Compound  Space group  Method  Result
SrY2Te4  P2/m  r²SCAN+rVV10  mean atomic volume 36 A^3/atom
Pb₂Cu₇As₆O₂₄  P1̄  r2SCAN meta-GGA  dE_g/dP 24.6 meV/GPa; computed band gap volume deformation potential -2.15 eV; logarithmic volume derivative of the magnetic moment -0.01; inverse volume compressibility 87.2 GPa
Sn₂PdFeNb₂  I4̄2d  r2SCAN meta-GGA  computed E_g^dir (with SOC) 0.81 eV
MgSb₃  Cmcm  r²SCAN+rVV10  mean atoms-in-molecules (AIM) charge on Mg 1.55 e; mean atoms-in-molecules (AIM) charge on Sb -0.52 e
Mg8Ni2In3  Cmmm  r2SCAN meta-GGA  formation energy per atom 0.0 eV/atom
AlLiK₂Cl₆  Fm3̄m  r²SCAN shifted to the HSE06 gap  long-wavelength index of refraction 1.69; high-frequency relative permittivity 2.84; index of refraction at 589 nm 1.71; Abbe number 51; direct-transition absorption onset at α = 1 × 10⁴ cm⁻¹ 6.11 eV; computed E_onset − E_g 0.58 eV
Nb₆LuTlCl₁₈  R3  r2SCAN meta-GGA  average volume of thallium atoms by Bader partitioning 32.0 Å3; average volume of lutetium atoms by Bader partitioning 13.5 Å3; average volume of niobium atoms by Bader partitioning 13.8 Å3; average volume of chlorine atoms by Bader partitioning 27.3 Å3
Sn₂Cu  I4/mcm  r2SCAN meta-GGA  density of states at the Fermi level with spin-orbit coupling 0.38 per eV per atom
Pt₃MnSb₈  R3̄  r2SCAN meta-GGA  largest magnetic moment from the spin density integrated over an atomic sphere 3.51 μ_B
SnMn₂Tl₂Se₆  C2/m  r²SCAN+rVV10  Mn-projected spin moment magnitude from a calculation with spin-orbit coupling 3.95 μ_B; net spin moment with SOC 7.99 μB per formula unit
Rh₂La₂Sb  P4/mbm  r2SCAN meta-GGA  main component V_zz of the EFG tensor at La -8.01 ×10²¹ V/m²; η of the EFG at La 0.74; magnitude of the La quadrupole coupling constant 39.9 MHz; highest La NQR frequency 8.05 MHz; main component V_zz of the EFG tensor at Rh 12.6 ×10²¹ V/m²; η of the EFG at Rh 0.43
K2PbCoCl6  P-1  r²SCAN+U+rVV10  NN Co–Cl separation 2.44 Å; NN Pb–Cl separation 2.84 Å; NN K–Cl separation 3.10 Å
PtPd₃Ca₂Ge₄  P4̄m2  r2SCAN meta-GGA  interband part of Im ε(ω) at a photon energy of 0.5 eV 51; interband part of Im ε(ω) at a photon energy of 0.75 eV 58; interband part of Im ε(ω) at a photon energy of 1 eV 42; interband part of Im ε(ω) at a photon energy of 1.25 eV 29; interband part of Im ε(ω) at a photon energy of 1.5 eV 18; interband part of Im ε(ω) at a photon energy of 2 eV 10
HfCrGa5  P4/mmm  r2SCAN meta-GGA  main component V_zz of the EFG tensor at Hf -1.41 ×10²¹ V/m²; η of the EFG at Hf 0.00; magnitude of the Hf quadrupole coupling constant 115 MHz; highest Hf NQR frequency 24.6 MHz; main component V_zz of the EFG tensor at Cr -0.25 ×10²¹ V/m²; η of the EFG at Cr 0.00
K3Cr3TaSe8  R-3m  r²SCAN+rVV10  mean atomic volume 25 A^3/atom
Zn₃Cu₂Ir₂  P1̄  r2SCAN meta-GGA  ρ × λ (worst axis) 15.1 ×10⁻¹⁶ Ω m²